Calculations on BiPd$_{2}$Te$_{3}$ (No. 164) with r2SCAN+SOC yield a density of states N(E) averaged over approximately E$_{F}$ ± 0.4 eV of 0.450 states/eV per atom.